Calculated properties

Calculations on ZrRhSi₃ (Cmmm) with r²SCAN yield an ε′(633 nm) of 7.5 and an imaginary dielectric function ε2(633 nm) of 19.
Calculations on SrHfZn4 (P6/mmm) with r²SCAN yield a calculated band gap of 0.00 eV.